| compound | symmetry | method | result |
|---|---|---|---|
| Hf4RhIr3 | I4/mmm | r²SCAN | first-neighbor distance r(Hf–Ir) 2.71 Å; first-neighbor distance r(Hf–Rh) 2.83 Å |
| YGa2Sn2 | Cmcm | r²SCAN | first-neighbor distance r(Ga–Ga) 2.63 Å; first-neighbor distance r(Ga–Sn) 2.96 Å; first-neighbor distance r(Y–Ga) 3.08 Å; first-neighbor distance r(Sn–Sn) 3.27 Å |
| AgFe2Br6Cl2 | P-1 | r2SCAN+U+rVV10 | first-neighbor distance r(Fe–Cl) 2.14 Å; first-neighbor distance r(Fe–Br) 2.33 Å; first-neighbor distance r(Ag–Br) 2.62 Å |
| CuTaTe3 | Pnma | r2SCAN+rVV10 | first-neighbor distance r(Cu–Te) 2.50 Å; first-neighbor distance r(Ta–Te) 2.65 Å |
| YPdAl2 | Cmcm | r²SCAN | first-neighbor distance r(Pd–Al) 2.56 Å; first-neighbor distance r(Y–Pd) 2.89 Å |
| Li3Sr2NbN4 | Pnnm | r²SCAN | first-neighbor distance r(Nb–N) 1.95 Å; first-neighbor distance r(Li–N) 2.05 Å; first-neighbor distance r(Sr–N) 2.60 Å |
| Rh5GeSi2 | Pbam | r²SCAN | first-neighbor distance r(Rh–Si) 2.31 Å; first-neighbor distance r(Rh–Ge) 2.40 Å |
| CaPd4P2 | P42/mnm | r²SCAN | first-neighbor distance r(Pd–P) 2.44 Å; first-neighbor distance r(Ca–P) 2.99 Å |
| Ni5Ir | P-62m | r²SCAN | first-neighbor distance r(Ni–Ni) 2.49 Å; first-neighbor distance r(Ni–Ir) 2.51 Å |
| CsIn2Bi2 | I4/mmm | r2SCAN+rVV10 | first-neighbor distance r(In–Bi) 3.06 Å; first-neighbor distance r(Cs–Bi) 4.09 Å |
| SrRh3BAs | Cmcm | r²SCAN | first-neighbor distance r(Rh–B) 2.02 Å; first-neighbor distance r(Rh–As) 2.36 Å; first-neighbor distance r(Sr–Rh) 2.97 Å |
| Hf2Ti4TaNb2 | P-1 | r²SCAN | first-neighbor distance r(Ti–Nb) 2.70 Å; first-neighbor distance r(Ti–Ti) 2.75 Å; first-neighbor distance r(Ti–Ta) 2.80 Å; first-neighbor distance r(Hf–Ti) 2.86 Å |
| Sc2Fe2C3 | C2/m | r²SCAN | first-neighbor distance r(Fe–C) 1.83 Å; first-neighbor distance r(Sc–C) 2.24 Å |
| Ca2CuRhN2 | Pmmm | r²SCAN | first-neighbor distance r(Cu–N) 1.84 Å; first-neighbor distance r(Rh–N) 1.85 Å; first-neighbor distance r(Ca–N) 2.52 Å |
| C8H9NO9Zn | P-1 | r2SCAN+rVV10 | first-neighbor distance r(H–O) 0.97 Å; first-neighbor distance r(H–C) 1.08 Å; first-neighbor distance r(N–O) 1.22 Å; first-neighbor distance r(C–O) 1.24 Å; first-neighbor distance r(C–C) 1.38 Å; first-neighbor distance r(Zn–O) 2.02 Å |
| La2FeIr3As4 | P-4m2 | r²SCAN | first-neighbor distance r(Ir–As) 2.46 Å; first-neighbor distance r(Fe–As) 2.53 Å; first-neighbor distance r(La–As) 3.24 Å |
| ErAuO3 | P21/m | r²SCAN | first-neighbor distance r(Au–O) 1.99 Å; first-neighbor distance r(Er–O) 2.29 Å |
| Y6Pd13Ga4 | Im-3m | r²SCAN | first-neighbor distance r(Pd–Ga) 2.58 Å; first-neighbor distance r(Y–Pd) 2.85 Å |
| PbGa4S7 | Pc | r²SCAN | first-neighbor distance r(Ga–S) 2.23 Å; first-neighbor distance r(Pb–S) 2.76 Å |
| C3H6AgClN4 | Pnma | r2SCAN+rVV10 | first-neighbor distance r(C–H) 1.08 Å; first-neighbor distance r(N–N) 1.29 Å; first-neighbor distance r(C–N) 1.34 Å; first-neighbor distance r(Ag–C) 2.08 Å; first-neighbor distance r(Ag–Cl) 2.38 Å |
| Zr2TaRh | P4/mmm | r²SCAN | first-neighbor distance r(Zr–Rh) 2.85 Å; first-neighbor distance r(Zr–Ta) 2.97 Å |
| BaLaAu2 | P21/m | r²SCAN | first-neighbor distance r(Au–Au) 3.00 Å; first-neighbor distance r(La–Au) 3.13 Å; first-neighbor distance r(Ba–Au) 3.26 Å |
| C12H12ClCuN4O4S4 | P-1 | r2SCAN+rVV10 | first-neighbor distance r(C–H) 1.09 Å; first-neighbor distance r(C–N) 1.16 Å; first-neighbor distance r(C–C) 1.40 Å; first-neighbor distance r(O–Cl) 1.45 Å; first-neighbor distance r(C–S) 1.71 Å; first-neighbor distance r(Cu–N) 1.93 Å |
| LaRuZn2 | C2/c | r²SCAN | first-neighbor distance r(Zn–Zn) 2.49 Å; first-neighbor distance r(Ru–Zn) 2.56 Å; first-neighbor distance r(La–Ru) 2.61 Å |